- SnAu in #62, neutral Vac_Sn, Sn-rich: DFT-r2SCAN defect formation enthalpy ΔH_f 0.8 eV
- In₂O₃(010) in #60, terminated by O over 2 O: DFT-r2SCAN Δz of surface O (positive away from the slab center) -0.05 Å